Computed values

Task: estimate the r2SCAN result for Sc₆C₃Se₂ (C2/m).
Answer: mean atoms-in-molecules (AIM) charge on Sc 1.64 e, mean atoms-in-molecules (AIM) charge on C -2.31 e and mean atoms-in-molecules (AIM) charge on Se -1.46 e

Task: estimate the r²SCAN+U result for SrCr₂O₄ (P2₁/m).
Answer: separation of the two highest valence bands in the VBM spin channel 0.06 eV